Calculated properties

- Sr2Bi2S5 (P-3m1): HSE06+D3 E_f -1.29 eV/atom